Calculated properties

formula; space group; case; theory; remark; result
non-crystalline Ga-Zn oxide of metal composition Ga:Zn = 1:1; -; "O atom (bonded to 2 Ga and 2 Zn; 3.38 Å from the defect) at an O vacancy (charge 0; the missing O was bonded to 1 Ga and 2 Zn; nearest metals Ga at 1.5 Å, Zn at 1.8 Å, Zn at 2.1 Å, Ga at 2.8 Å and Ga at 3.3 Å)"; r2SCAN; "not checked against measurements; a learned potential made the glass; with the core hole its sign may differ"; "O 1s XPS binding energy shift (initial-state approximation) referenced to the mean of all O sites in the defect-free film 0.47 eV; defect-induced initial-state shift in the O 1s binding energy of the same atom -0.08 eV"
Mo3Si; Pm-3n; tin on the molybdenum site, chemical potentials bounded by the elemental phases or spontaneous vacancy formation, competing compounds not considered; optB86b-vdW on r²SCAN geometries; not checked against measurements; "dissolution energy of Sn from bulk Sn (Mo-rich) 3.27 eV; dissolution energy of Sn from bulk Sn (Si-rich) 2.86 eV"
Ta2N; P-31m; germanium in an interstitial position; PBEsol on r²SCAN geometries; "not checked against measurements; a lower, disordered structure isn't counted; it pushes an atom of N off its site"; heat of solution of Ge from bulk germanium 5.20 eV
Ge(100)-(2×1), with one Br on each dimer atom; -; etch step (*Ge)2(*GeBr)GeBr + MeOH(g) → (*Ge)2(*GeBr)Ge(OCH3) + HBr(g) (MeOH replacing Br), 1.28 nm² cell; r²SCAN+rVV10; -; post-reaction outward dipole of the simulation cell minus that of the pre-reaction surface (any gas-phase product excluded) 0.13 e Å
hexagonal GaN; -; strontium on the gallium site, charge +1, spin 1, about Cs symmetry, nucleus: Ga with 4 N at 1.93 to 1.95 Å, 3.33 Å from the atom with the most spin, mean of 2 alike; PBEsol on HSE06 geometries; -; "C_Q(⁶⁹Ga) -3.20 MHz; net unpaired spin inside the atomic Voronoi polyhedron -0.001 electrons"
GaF3(01-12) carrying one additional GaF3 formula unit; -; reaction Ga* + 3 F* + 3 CH3OH(g) → Ga(OCH3)3(g) + 3 HF(g) at the added Ga atom (originally bonded to 6 F), periodic surface cell, 2.01 nm² in area; RPBE//r²SCAN+rVV10; r2SCAN+rVV10 missed its lab check on which materials etch; energy of the overall reaction per atom removed 1.93 eV
rutile TiO2; P42/mnm; gold on the titanium site, charge -3, atom: O with 2 Ti at 1.86 Å and 1 Au at 2.09 Å, 2.1 Å from the defect; r²SCAN ΔSCF; such values missed their lab check; "O 1s core-level shift relative to the perfect crystal 0.31 eV; O 1s BE shift due to initial-state effects, relative to the perfect lattice 0.38 eV; screening contribution to the O 1s binding-energy shift with respect to the pristine crystal -0.07 eV"
gaseous IrHCpCl; -; -; ωB97X-D3(BJ); -; total dipole moment 5.72 D